Computed values

Si0.5Ge0.5(100)-(2×1) with its dimer atoms each bearing one H, etch step (*Ge)2(*SiH)GeH + HCl(g) → (*Ge)2GeHCl + *SiH2 (HCl breaking the Ge-Si dimer bond), A = 1.22 nm² per surface cell / r²SCAN+rVV10 (remark: one random arrangement of the alloy) / r(Ge-Cl) at the TS, bond formed 3.21 Å / r(Si-H) at the TS, bond formed 1.70 Å / chlorine-hydrogen distance in the transition-state geometry, for the bond that breaks 1.93 Å / germanium-silicon distance in the transition-state geometry, for the bond that breaks 3.00 Å / lower-bound estimate of the imaginary harmonic frequency at the transition state 626 1/cm
silicon (100)-(2×1) with a single chlorine on each dimer atom, etch step (*Si)2(*SiCl)GeCl + HCl(g) → (*Si)2GeCl2 + *SiHCl (HCl breaking the Ge-Si dimer bond; Ge in place of the reacting Si atom), A = 1.18 nm² per surface cell / r²SCAN+rVV10 / r(Ge-Cl) at the TS, bond formed 2.61 Å / r(Si-H) at the TS, bond formed 1.84 Å / chlorine-hydrogen distance in the transition-state geometry, for the bond that breaks 1.52 Å / germanium-silicon distance in the transition-state geometry, for the bond that breaks 2.94 Å / lower-bound estimate of the imaginary harmonic frequency at the transition state 853 1/cm